First-principles data

## NbSb2 (20-1) [C2/m]/ZnAs (001) [Pbca]
r2SCAN+rVV10 results
smallest cross-interface atomic separation: 2.55 Å
interface dipole potential step ΔV: 0.13 eV

## TiAl3 (001) [I4/mmm]/PbS (100) [Fm-3m]
r2SCAN+rVV10 results
smallest cross-interface atomic separation: 2.38 Å
interface dipole potential step ΔV: 0.37 eV

## Pm-3m ScPd3(100) on P63/mmc MnTe(10-12)
r2SCAN+rVV10 results
smallest cross-interface atomic separation: 2.56 Å
interface dipole potential step ΔV: 0.63 eV

## Sr (0001) [P6_3/mmc]/Si (111) [Fd-3m]
r2SCAN+rVV10 results
smallest cross-interface atomic separation: 3.01 Å

## Ir (111) [Fm-3m]/BN (0001) [P6_3/mmc]
r2SCAN+rVV10 results
smallest cross-interface atomic separation: 3.30 Å
interface dipole potential step ΔV: 1.02 eV

## TaN (100) [Fm-3m]/BaSe3 (100) [P-42_1m]
r2SCAN+rVV10 results
smallest cross-interface atomic separation: 2.48 Å
interface dipole potential step ΔV: -1.48 eV

## Ni (100) [Fm-3m]/SrSiO3 (100) [C2/c]
r2SCAN+rVV10 results
smallest cross-interface atomic separation: 2.00 Å
interface dipole potential step ΔV: 2.57 eV

## P63/mmc V2AlC(0001) on C2/c Bi2Ti4O11(201)
r2SCAN+rVV10 results
smallest cross-interface atomic separation: 1.93 Å
interface dipole potential step ΔV: 0.03 eV

## CrB4 (100) [Pnnm]/AlO2H (100) [Pnma]
r2SCAN+rVV10 results
smallest cross-interface atomic separation: 1.87 Å
interface dipole potential step ΔV: 0.90 eV

## Ga (100) [Cmce]/ZnF2 (100) [P4_2/mnm]
r2SCAN+rVV10 results
smallest cross-interface atomic separation: 2.46 Å
interface dipole potential step ΔV: -0.33 eV

## Im-3m Cr(111) on P-3m1 La2O2S(0001)
r2SCAN+rVV10 results
smallest cross-interface atomic separation: 1.89 Å
interface dipole potential step ΔV: 0.89 eV

## P6/mmm YGa2(0001) on Fm-3m Rb2Se(111)
r2SCAN+rVV10 results
smallest cross-interface atomic separation: 2.83 Å
interface dipole potential step ΔV: 2.55 eV